At the r2SCAN molecular dynamics level, one impact of a neutral 25 eV Ar atom on clean Si(100)-p(2×2) (buckled dimers) + 13.5 F/nm² (incident along the normal, aimed at a point 0.1 Å from the highest Si atom, on a line that passes 1.30 Å from F 0.8 Å above the top and 1.50 Å from F 0.6 Å above the top, slab at 0 K) (remark: one trajectory, not a mean) shows a greatest depth of the Ar (below the host's highest atom, negative above it) of -1.31 Å, a closest approach of the projectile to any F atom of 1.81 Å, a closest approach of the projectile to any Si atom of 1.56 Å, a greatest recoil energy of any of the slab's Si atoms of 7.42 eV and a greatest recoil energy of any of the slab's F atoms of 4.24 eV.
According to r2SCAN molecular dynamics, one impact of a neutral 25 eV Ar atom on bare W(110) (incident along the normal, aimed at a point 0.1 Å from the highest W atom, on a line that passes 0.10 Å from W at the top and 1.48 Å from W 2.1 Å below the top, slab at 0 K) (remark: one trajectory, not a mean) has a greatest depth of the Ar (below the host's highest atom, negative above it) of -1.45 Å, a closest approach of the projectile to any W atom of 1.51 Å and a greatest recoil energy of any of the slab's W atoms of 11.20 eV.
According to r2SCAN molecular dynamics, one impact of a neutral 14 eV Ar atom on (0001) plane of graphite (incident at 45° from the normal, on a line that passes 2.00 Å from C at the top and 1.01 Å from C at the top, slab at 0 K) (remark: one trajectory, not a mean) has a greatest depth of the Ar (below the host's highest atom, negative above it) of -1.61 Å, a closest approach of the projectile to any C atom of 2.04 Å and a greatest recoil energy of any of the slab's C atoms of 1.36 eV.
According to r2SCAN molecular dynamics, one impact of a neutral 35 eV Ar atom on fluorinated m-HfO2(-111) (18.3 F/nm²) (incident along the normal, aimed at a point 0.1 Å from the middle of the widest gap between the top atoms, on a line that passes 1.73 Å from F 1.0 Å above the top and 1.85 Å from F 0.3 Å above the top, slab at 0 K) (remark: one trajectory, not a mean) has a greatest depth of the Ar (below the host's highest atom, negative above it) of -0.89 Å, a closest approach of the projectile to any F atom of 1.80 Å, a closest approach of the projectile to any Hf atom of 1.53 Å, a closest approach of the projectile to any O atom of 2.01 Å, a greatest recoil energy of any of the slab's O atoms of 0.97 eV and a greatest recoil energy of any of the slab's Hf atoms of 10.75 eV.
At the r2SCAN molecular dynamics level, one impact of a neutral 75 eV Ar atom on bare Cu(111) (incident along the normal, aimed at a point 0.1 Å from the highest Cu atom, on a line that passes 0.10 Å from Cu at the top and 1.36 Å from Cu 2.1 Å below the top, slab at 0 K) (remark: the pseudopotentials make the closest collision's repulsion too high; one trajectory, not a mean) shows a greatest depth of the Ar (below the host's highest atom, negative above it) of -0.95 Å, a closest approach of the projectile to any Cu atom of 1.14 Å and a greatest recoil energy of any of the slab's Cu atoms of 62.51 eV.
At the r2SCAN molecular dynamics level, one impact of a neutral 15 eV Ar atom on clean (0001) surface of ruthenium (incident along the normal, aimed at a point 0.1 Å from the highest Ru atom, on a line that passes 0.10 Å from Ru at the top and 1.48 Å from Ru 2.0 Å below the top, slab at 0 K) (remark: one trajectory, not a mean) shows a greatest depth of the Ar (below the host's highest atom, negative above it) of -1.50 Å, a closest approach of the projectile to any Ru atom of 1.61 Å and a greatest recoil energy of any of the slab's Ru atoms of 8.18 eV.
At the r2SCAN molecular dynamics level, one impact of a neutral 50 eV Ar atom on rearranged form of amorphous SiO2 with F (incident along the normal, aimed at a point 0.1 Å from the middle of the widest gap between the top atoms, on a line that passes 1.84 Å from F 0.5 Å below the top and 1.56 Å from O 1.2 Å below the top, slab at 0 K) (remark: one trajectory, not a mean; a learned potential made the glass) shows a greatest depth of the Ar (below the host's highest atom, negative above it) of 6.67 Å, a closest approach of the projectile to any F atom of 1.97 Å, a closest approach of the projectile to any O atom of 1.57 Å, a closest approach of the projectile to any Si atom of 1.72 Å, a greatest recoil energy of any of the slab's O atoms of 10.28 eV and a greatest recoil energy of any of the slab's Si atoms of 2.79 eV.
At the PBEsol molecular dynamics level, one impact of a neutral 15 eV Ar atom on rearranged form of amorphous Si3N4 with NH2 and NH (incident along the normal, aimed at a point 0.1 Å from the middle of the widest gap between the top atoms, on a line that passes 1.87 Å from H 2.1 Å below the top and 0.54 Å from N 3.1 Å below the top, slab at 0 K) (remark: not checked against measurements; one trajectory, not a mean; a learned potential made the glass) shows a greatest depth of the Ar (below the host's highest atom, negative above it) of 2.84 Å and a greatest recoil energy of any of the slab's atoms of 4.87 eV.